Calculated properties

rhombohedral cesium lutetium oxide CsLuO$_{2}$ (R$\bar{3}$m) (carriers: electrons) was studied in a model fitted to full electron-phonon transport (PBEsol, on bands fitted to HSE06's), where its best power factor with electrons, as a mean over directions, by a model fitted to full matrix elements equals 14 μW/(cm K²).
RbAuTe2 (P4/mbm) was studied in a model fitted to full electron-phonon transport (PBEsol, on bands fitted to HSE06's, with spin-orbit coupling), where its best power factor with electrons, as a mean over directions, by a model fitted to full matrix elements equals 16 μW/(cm K²).